Calculated properties

hydroxylated (-111) surface of monoclinic HfO2 with 2.3 terminal and 2.3 bridging OH groups per nm², Zn atom (in HOZn; bonded to O, and to 2 O of the surface) of the adsorbed product of the step O-ZnEt* + H2O → O-Zn(OH)* + C2H6 (earlier: ZnEt2 binds at O-H and loses Et as C2H6), θ = 0.76 nm⁻² by PBEsol ΔSCF on r2SCAN+rVV10 geometries (remark: its lab check passed, but had no case like this; its calibration, in a metal, may not carry over; the product may have lower forms) -> core-level Zn 2p3/2 binding energy (from the vacuum level of the adsorbate-free surface, calibrated to one measured line) 1027.40 eV
amorphous InGaZnO4 surface at a coverage of 6.9 OH per nm², surface Zn atom (bonded to 4 O; 2.6 Å below the adsorbate-free surface's top heavy atom) beside the adsorbed product of the step O-H* + O-AlCl2* → (O)2AlCl* + HCl (earlier: AlCl3 monomer binds at O-H and loses Cl as HCl), θ = 0.86 nm⁻² by r2SCAN ΔSCF on r2SCAN+rVV10 geometries (remark: its lab check passed, but had no case like this; one small patch, and a learned potential made the glass; the surface is metastable, as it has a lower form; its calibration, in a metal, may not carry over; the product may have lower forms) -> core-level Zn 2p3/2 binding energy (from the vacuum level of the adsorbate-free surface, calibrated to one measured line) 1025.83 eV
bare wurtzite ZnO(10-10), surface Zn atom (bonded to 3 O, and to Cl of the adsorbate; 0.1 Å above the adsorbate-free surface's top heavy atom; one of 3 alike) beside the adsorbed product of the step TiCl3* → TiCl2* + Cl* (earlier: TiCl4 dissociates at its bond to Cl), coverage 0.75 per nm² by r2SCAN ΔSCF on r2SCAN+rVV10 geometries (remark: its lab check passed, but had no case like this; its calibration, in a metal, may not carry over; the product may have lower forms) -> core-level Zn 2p3/2 binding energy (from the vacuum level of the adsorbate-free surface, calibrated to one measured line) 1026.72 eV